| Compound | Space group | Method | ΔH_mix relative to GaAlO3 (Cm) and GaScO3 (Cm) [meV/atom] |
|---|---|---|---|
| Ga2ScAlO6 | P1 | PBEsol | 3.832 |